Formula, Case, Theory, Nearest-neighbor Mo–O distance (3 O atoms) [Å], Stretching force constant between molybdenum and each of its 3 nearest oxygen atoms [eV/Å²], Distance from Mo to each of its 4th through 6th closest O neighbors [Å], Mo–O stretching force constant for the 4th to 6th nearest O atoms [eV/Å²]
α-gallium sesquioxide, "Mo_Ga, net charge +3 e", hybrid DFT (HSE06), 1.79, 22.6, 2.05, 3.2